When tetragonal BaCa3O4 [P4/mmm] is calculated with DFT-LDA, the lowest zone-center optical phonon frequency (negative if imaginary) is -257.6 cm^-1.
When InAl2B2As5 [R3m] (+1.12% shear strain between [11-20] and [0001]) is calculated with DFT (PBEsol), the lowest zone-center optical phonon frequency (negative if imaginary) is 34.39 cm^-1.
We ran DFT (PBEsol) on monoclinic CsAlS2 [C2/c] and found that its lowest zone-center optical phonon frequency (negative if imaginary) is 36.04 cm^-1, its average ε_∞ is 3.620 and its directionally averaged long-wavelength refractive index is 1.903.
We ran DFT (PBEsol) on cubic NaCu3TiS4 [P-43m] and found that its lowest zone-center optical phonon frequency (negative if imaginary) is 79.95 cm^-1, its average ε_∞ is 6.304, its orientation-averaged phonon thermal conductivity at 300 K is 1.938 W/(m K), its average lattice thermal conductivity of the isotopically pure crystal at 300 K is 1.944 W/(m K), its directionally averaged long-wavelength refractive index is 2.511 and its birefringence Δn (n_e − n_o) is 0.000.
We ran PET-MAD-S 1.6 (machine-learned potential) on tetragonal CuNb2Sb3 [P-4m2] (+1.5% uniaxial strain along [001], other dimensions held) and found that its lowest zone-center optical phonon frequency (negative if imaginary) is 86.04 cm^-1.
We ran r2SCAN meta-GGA on wurtzite-stannite Cu2CdSiSe4 (+4.5% shear strain between [100] and [001]) and found that its lowest zone-center optical phonon frequency (negative if imaginary) is 40.72 cm^-1.
When rhombohedral Ga3VO7 [R3m] (-1% biaxial strain in the (11-20) plane) is calculated with r2SCAN meta-GGA, the lowest zone-center optical phonon frequency (negative if imaginary) is 29.42 cm^-1, the average ε_∞ is 3.876 and the directionally averaged long-wavelength refractive index is 1.969.
We ran DFT (PBEsol) on Hg4S2SeTe [P-4m2] (remark: metallic, and in good metals electrons carry most of the heat; the lattice part leaves out scattering by electrons, so may be too high) and found that its lowest zone-center optical phonon frequency (negative if imaginary) is 15.14 cm^-1, its orientation-averaged phonon thermal conductivity at 300 K is 0.483 W/(m K), its κ_L perpendicular to c at 300 K is 0.546 W/(m K), its lattice thermal conductivity κ_L along c at 300 K is 0.357 W/(m K) and its average lattice thermal conductivity of the isotopically pure crystal at 300 K is 0.484 W/(m K).
When LiNbF6 [Fm-3m] is calculated with SevenNet-l3i5+D3(BJ) (machine-learned potential), the lowest zone-center optical phonon frequency (negative if imaginary) is -32.39 cm^-1.
When rhombohedral Sn4S7Se [R3m] (at 1.5 GPa) is calculated with r2SCAN meta-GGA, the lowest zone-center optical phonon frequency (negative if imaginary) is 60.83 cm^-1, the orientation-averaged phonon thermal conductivity at 300 K is 6.448 W/(m K), the κ_L perpendicular to c at 300 K is 6.287 W/(m K), the lattice thermal conductivity κ_L along c at 300 K is 6.769 W/(m K) and the average lattice thermal conductivity of the isotopically pure crystal at 300 K is 6.560 W/(m K).
When tetragonal InAsO4 [I4_1/a] is calculated with MACE-MPA-0 (machine-learned potential), the lowest zone-center optical phonon frequency (negative if imaginary) is 109.0 cm^-1.
We ran MACE-MPA-0 (machine-learned potential) on trigonal LaPtAsO6 [P312] and found that its lowest zone-center optical phonon frequency (negative if imaginary) is 102.3 cm^-1.